Simulation summary

We ran rev-vdW-DF2 on the neutral Te vacancy (VTe) (next to 3 Sb) in ScGe2SbTe5 (P3m1) (pure-element reservoirs, 36-atom supercell) (remark: doubtful) and found that its ΔEf is 1.70 eV.